| compound | space group | case | functional | lowest photon energy hν with α ≥ 10 μm⁻¹ [eV] | R at 589 nm [%] | 589 nm refractive index | extinction coefficient at 589 nm | 193 nm refractive index | extinction coefficient at 193 nm |
|---|---|---|---|---|---|---|---|---|---|
| ilmenite-type calcium metastannate | - | strained +2.25% in shear between [1-100] and [11-20] | HSE06 | 5.410 | 8.826 | 1.845 | 0.000 | 2.200 | 0.332 |
| chalcopyrite magnesium silicon arsenide | I-42d, No. 122 | - | HSE06 | 3.016 | 27.13 | 3.174 | 0.001 | 1.842 | 2.547 |